| crystal | case | functional | remark | transition-state energy relative to the separated reactants [eV] | energy barrier with respect to the adsorbed state [eV] | shift of the transition-state energy by the inhibitor, inhibited less uninhibited surface, each at its best site [eV] | reaction energy from the separated reactants to the adsorbed products [eV] | reaction energy to the fully separated products, referenced to the separated reactants [eV] |
|---|---|---|---|---|---|---|---|---|
| amorphous SiO2 with 4.1 OH per nm² | reaction O-H* + HfCpCl3 → O-HfCl3* + CpH (HfCpCl3 = trichloro(cyclopentadienyl)hafnium) at a full inhibitor layer of (dimethylamino)trimethylsilane (bound by SiMe3(NMe2) + H* → SiC3H9* + C2H7N; 2.8 per nm²), less one molecule per cell,, 1.45 nm² cell | HSE06-D3(BJ)//r²SCAN+rVV10 | not checked against measurements; one patch of a glass that a learned potential made; the slab has a lower form | 0.71 | 1.58 | 0.70 | -0.52 | -0.02 |